Simulation summary

1. β-Ga2O3 in C2/m, P on O's site, on the O site with 3 Ga neighbours at a mean 1.87 Å, net spin 1 μB at charge +2 and 0 μB at charge +1, in a metastable form at charge +2: r²SCAN (remark: one charge is never the lowest (negative U); such barriers missed their lab check, and real ones can be far lower) classical capture barrier from the configuration-coordinate curves (electron capture at charge +2) 0.56 eV
2. wurtzite ZnO, Na–vacancy defect pair (Na(Zn)–V(O)), total spin moment of 1 μB in the 0 charge state and 0 μB in the -1 charge state: r²SCAN (remark: one charge is never the lowest (negative U); such barriers missed their lab check, and real ones can be far lower) classical capture barrier from the configuration-coordinate curves (electron capture at charge 0) 0.14 eV, Marcus capture barrier (electron capture at charge 0) 0.11 eV, Marcus capture barrier (hole capture at charge -1) 0.00 eV
3. cubic Y2O3, N replacing O (N(O)), total spin moment of 2 μB in the +3 charge state and 1 μB in the +2 charge state: HSE06 (remark: it has rearranged away from the named sites; one charge is never the lowest (negative U); the host also self-traps holes; such barriers missed their lab check, and real ones can be far lower) classical capture barrier from the configuration-coordinate curves (hole capture at charge +2) 0.00 eV, Marcus capture barrier (hole capture at charge +2) 0.00 eV
4. bixbyite In2O3 in #206, Ag replacing In (Ag(In)), In sublattice position coordinated by 6 O atoms, mean separation 2.19 Å, total spin magnetization 1 μB (charge state +1), 0 μB (charge state 0), metastable state of the +1 defect: r²SCAN (remark: such barriers missed their lab check, and real ones can be far lower) classical capture barrier from the configuration-coordinate curves (electron capture at charge +1) 0.11 eV, Marcus capture barrier (electron capture at charge +1) 0.18 eV
5. InGaZnO4 in P2/m, Sn on Ga's site next to W on In's site, with its cations ordered, on the In site with 6 O neighbours at a mean 2.19 Å, net spin 1 μB at charge +3 and 2 μB at charge +2: DD-r2SCAN (remark: the same atoms are lower as another defect; the pair isn't bound at some charges; from an extrapolated curve; such barriers missed their lab check, and real ones can be far lower) classical capture barrier from the configuration-coordinate curves (electron capture at charge +3) 0.02 eV
6. HfZrO4 in Pc, vacancy of O next to interstitial H, on the O site with 2 Hf + 2 Zr neighbours at a mean 2.19 Å, net spin 1 μB at charge 0 and 0 μB at charge -1, in a metastable form at charge 0: DD-r2SCAN (remark: one charge is never the lowest (negative U); one vibration describes it poorly; from an extrapolated curve; such barriers missed their lab check, and real ones can be far lower) classical capture barrier from the configuration-coordinate curves (electron capture at charge 0) 0.01 eV
7. zinc blende GaAs, Si–vacancy defect pair (Si(As)–V(As)), total spin moment of 0 μB in the 0 charge state and 1 μB in the -1 charge state: DD-r2SCAN (remark: one charge is never the lowest (negative U); such barriers missed their lab check, and real ones can be far lower) classical capture barrier from the configuration-coordinate curves (electron capture at charge 0) 0.02 eV, Marcus capture barrier (electron capture at charge 0) 0.01 eV
8. C in #227, Al–H defect pair (Al(C)–H(i)), total spin moment of 1 μB in the -1 charge state and 0 μB in the -2 charge state: r²SCAN (remark: the pair isn't bound at some charges; such barriers missed their lab check, and real ones can be far lower) classical capture barrier from the configuration-coordinate curves (electron capture at charge -1) 0.03 eV, Marcus capture barrier (electron capture at charge -1) 0.03 eV
9. β-Si3N4 in P63/m, Tc on Si's site, net spin 3 μB at charge -4 and 2 μB at charge -5: HISS (remark: one charge is never the lowest (negative U); an unsure charge correction; such barriers missed their lab check, and real ones can be far lower) classical capture barrier from the configuration-coordinate curves (electron capture at charge -4) 0.26 eV, Marcus capture barrier (electron capture at charge -4) 0.25 eV
10. sinoite (Si2N2O), F replacing O (F(O)), μ_tot(q = 0) = 1 μB, μ_tot(q = -1) = 0 μB, q = -1 in a metastable atomic configuration: HSE06 (remark: one charge is never the lowest (negative U); such barriers missed their lab check, and real ones can be far lower) classical capture barrier from the configuration-coordinate curves (electron capture at charge 0) 0.06 eV, Marcus capture barrier (electron capture at charge 0) 0.06 eV, Marcus capture barrier (hole capture at charge -1) 1.71 eV
11. rutile TiO2 in P42/mnm, Ni on Ti's site, net spin 1 μB at charge -1 and 2 μB at charge -2: r²SCAN (remark: the carrier changes its orbital on the way; depends on the cell's size; such barriers missed their lab check, and real ones can be far lower) classical capture barrier from the configuration-coordinate curves (electron capture at charge -1) 0.12 eV, Marcus capture barrier (electron capture at charge -1) 0.15 eV
12. rhombohedral LaAlO3 in #167, N replacing O (N(O)), μ_tot(q = +3) = 0 μB, μ_tot(q = +2) = 1 μB, q = +3 in a metastable atomic configuration: DD-r2SCAN (remark: a lower electronic state was found; one charge is never the lowest (negative U); one vibration describes it poorly; from an extrapolated curve; such barriers missed their lab check, and real ones can be far lower) classical capture barrier from the configuration-coordinate curves (electron capture at charge +3) 0.00 eV
13. theta-Al2O3, Mg replacing Al (Mg(Al)), aluminum site having 6 oxygen neighbours, mean distance 1.93 Å, excess of spin-up over spin-down worth 1 μB at charge 0 and 0 μB at charge -1: HSE06 (remark: from an extrapolated curve; such barriers missed their lab check, and real ones can be far lower) classical capture barrier from the configuration-coordinate curves (hole capture at charge -1) 0.04 eV, Marcus capture barrier (hole capture at charge -1) 0.07 eV
14. sphalerite (ZnS), N replacing S (N(S)), total spin moment of 1 μB in the 0 charge state and 0 μB in the -1 charge state: r²SCAN (remark: one vibration describes it poorly; one charge would lose its carrier to a band; such barriers missed their lab check, and real ones can be far lower) classical capture barrier from the configuration-coordinate curves (electron capture at charge 0) 0.50 eV
15. baddeleyite (ZrO2), Ir replacing Zr (Ir(Zr)), total spin moment of 1 μB in the 0 charge state and 0 μB in the -1 charge state: DD-r2SCAN (remark: the host also self-traps holes; from an extrapolated curve; such barriers missed their lab check, and real ones can be far lower) classical capture barrier from the configuration-coordinate curves (hole capture at charge -1) 1.46 eV
16. monoclinic HfO2 in #14, Al–Al defect pair (Al(Hf)–Al(Hf)), μ_tot(q = 0) = 0 μB, μ_tot(q = -1) = 1 μB, q = -1 in a metastable atomic configuration: HSE06 (remark: a lower electronic state was found; one charge is never the lowest (negative U); the host also self-traps holes; such barriers missed their lab check, and real ones can be far lower) classical capture barrier from the configuration-coordinate curves (hole capture at charge -1) 0.09 eV
17. hexagonal La2O3 in P-3m1, Ni on La's site, net spin 2 μB at charge -1 and 1 μB at charge -2, in a metastable form at charge -1: DD-r2SCAN (remark: it has rearranged away from the named sites; the host also self-traps holes; from an extrapolated curve; such barriers missed their lab check, and real ones can be far lower) classical capture barrier from the configuration-coordinate curves (hole capture at charge -2) 1.99 eV
18. wurtzite GaN in P63mc, As on N's site next to interstitial N, net spin 1 μB at charge 0 and 0 μB at charge -1: r²SCAN (remark: the pair isn't bound at some charges; such barriers missed their lab check, and real ones can be far lower) classical capture barrier from the configuration-coordinate curves (electron capture at charge 0) 0.08 eV, Marcus capture barrier (electron capture at charge 0) 0.07 eV, Marcus capture barrier (hole capture at charge -1) 1.40 eV
19. 4H-SiC in #186, Ge–Si defect pair (Ge(Si)–Si(C)), hk pair with h on the Si sublattice and k on the C sublattice, net magnetic moment 1 μB when the charge is +1 and 0 μB when it is 0: r²SCAN (remark: the same atoms are lower as another defect; such barriers missed their lab check, and real ones can be far lower) classical capture barrier from the configuration-coordinate curves (hole capture at charge 0) 0.03 eV, Marcus capture barrier (hole capture at charge 0) 0.03 eV
20. diamond-cubic Ge in Fd-3m, Pd on Ge's site, net spin 1 μB at charge +1 and 0 μB at charge 0: HSE06 (remark: the spin is unsure; from an extrapolated curve; such barriers missed their lab check, and real ones can be far lower) classical capture barrier from the configuration-coordinate curves (electron capture at charge +1) 0.74 eV
21. zinc-blende GaP in F-43m, Os on Ga's site, net spin 2 μB at charge -1 and 3 μB at charge -2: HISS (remark: the spin is unsure; such barriers missed their lab check, and real ones can be far lower) classical capture barrier from the configuration-coordinate curves (electron capture at charge -1) 0.06 eV, Marcus capture barrier (electron capture at charge -1) 0.05 eV
22. diamond cubic Si in Fd-3m, Al on Si's site next to interstitial Si, net spin 1 μB at charge +2 and 0 μB at charge +1: r²SCAN (remark: it has rearranged away from the named sites; one charge would lose its carrier to a band; such barriers missed their lab check, and real ones can be far lower) classical capture barrier from the configuration-coordinate curves (hole capture at charge +1) 0.03 eV, Marcus capture barrier (hole capture at charge +1) 0.03 eV
23. α-quartz SiO2 in P3221, Al on Si's site next to interstitial F, net spin 1 μB at charge +1 and 0 μB at charge 0: r²SCAN (remark: the same atoms are lower as another defect; one charge would lose its carrier to a band; depends on the cell's size; such barriers missed their lab check, and real ones can be far lower) classical capture barrier from the configuration-coordinate curves (hole capture at charge 0) 0.22 eV
24. w-AlN, Li replacing Al (Li(Al)), total spin moment of 2 μB in the 0 charge state and 1 μB in the -1 charge state: DD-r2SCAN (remark: from an extrapolated curve; such barriers missed their lab check, and real ones can be far lower) classical capture barrier from the configuration-coordinate curves (hole capture at charge -1) 0.30 eV